First-principles data

DFT-PBE predicts that YSiGeNbO8 (space group I-4m2, #119) has a cell volume per atom of 11.8 A^3/atom.